Simulation summary

Task: estimate the r2SCAN result for a $\mathrm{Lu_{Sc}}$ center in Ga5 Ru1 Sc1 (P4/mmm, #123) (site fraction 1/4).
Answer: electronic density of states near the Fermi level (within about 0.4 eV) 0.343 states/eV per atom

Q: What does SOGGA give for a $\mathrm{Ge_{Si}}$ center (site 3 of 3) in Ca2 Pd3 Pt1 Si4 (C222, #21) (site fraction 1/12)?
A: The electronic density of states near the Fermi level (within about 0.4 eV) is 0.443 states/eV per atom.

Q: What does r2SCAN+SOC give for Nb8Pd (Fmmm)?
A: The electronic density of states near the Fermi level (within about 0.2 eV) is 0.921 states/eV per atom.

Task: estimate the r2SCAN result for Al1 Cu2 Pt1 Sc4 (R-3m, #166).
Answer: E$_f$ -0.64 eV atom⁻¹

Q: What does PBEsol give for Ba2 Mg1 Sr1 (P4/mmm, #123)?
A: The electronic density of states near the Fermi level (within about 0.2 eV) is 1.259 states/eV per atom, the Fermi-surface average of v$_F$ is 2.427 10⁵ m/s, the Hill-averaged shear modulus G$_H$ is 8.15 GPa, the Young's modulus (Voigt–Reuss–Hill average) is 20.19 GPa, the elastic modulus C$_{11}$ is 23.33 GPa and the elastic modulus C$_{12}$ is 5.96 GPa.

Q: What does r2SCAN give for a neutral O interstitial in HfZr2Zn3 (P4/mmm) (24-atom cell)?
A: The electronic density of states near the Fermi level (within about 0.4 eV) is 0.418 states/eV per atom.

Task: estimate the HSE06 result for the (110) surface plane of elpasolite Rb$_2$NaCrF$_6$ (d$_{slab}$ = 11.9 Å).
Answer: γ$_{surf}$ 0.45 J/m2

Q: What does PBEsol give for a $\mathrm{V_{As}}^{0}$ center (site 2 of 3) in Al4 As7 Ga3 (R3, #146) (28-atom cell, chemical potentials of the pure elements)?
A: The E$_f$ is 3.64 eV.